First-principles data

Within rev-vdW-DF2, Ru(hfac)2(CO)2 adsorbed on Ru(0001) precovered with 12.6 Si per nm² (1.59 nm² cell, hfac: hexafluoroacetylacetonate) (remark: this method missed its lab check on clean surfaces; an adsorbed state may be short-lived; the layer has a lower arrangement that the search missed; the search may have missed a lower arrangement of the layer; the clean surface was searched harder than the layer) is found to have an E$_{ads}$ − E$_{ads}$(clean surface), positive if weaker of 2.16 eV.
SiCl$_{4}$ on Si-terminated CoSi$_{2}$(111) pre-covered with 3.4 Cp nm⁻² (surface cell area 1.49 nm²) was studied in RPBE//rev-vdW-DF2 (remark: the same calculation in rev-vdW-DF2 missed its lab check on clean surfaces; the search may have missed a lower arrangement of the layer; the clean surface's cell may differ in width), where its E$_{ads}$ − E$_{ads}$(clean surface), positive if weaker equals 0.06 eV.
NO on the hfac-covered Rh(111) surface (1.3 hfac nm⁻²) (1.57 nm² cell, hfac: hexafluoroacetylacetonate) was studied in RPBE//rev-vdW-DF2 (remark: the same calculation in rev-vdW-DF2 missed its lab check on clean surfaces; the clean surface's cell may differ in width), where its E$_{ads}$ − E$_{ads}$(clean surface), positive if weaker equals 0.10 eV.
Ru(acac)3 adsorbed on Al-terminated RuAl(100) precovered with 22.3 Ru per nm² (1.61 nm² cell, acac: acetylacetonate) was studied in r2SCAN+rVV10//rev-vdW-DF2 (remark: the same calculation in rev-vdW-DF2 missed its lab check on clean surfaces; the search may have missed a lower arrangement of the layer; it binds differently on the clean surface), where its E$_{ads}$ − E$_{ads}$(clean surface), positive if weaker equals -4.16 eV.
SiH$_{2}$Cl$_{2}$ on EtCp-covered Ni/Si-terminated NiSi(111) (1.9 EtCp per nm²) (surface cell area 1.54 nm²) was studied in rev-vdW-DF2 (remark: this method missed its lab check on clean surfaces; an adsorbed state may be short-lived; the clean surface's cell may differ in width), where its E$_{ads}$ − E$_{ads}$(clean surface), positive if weaker equals -0.06 eV.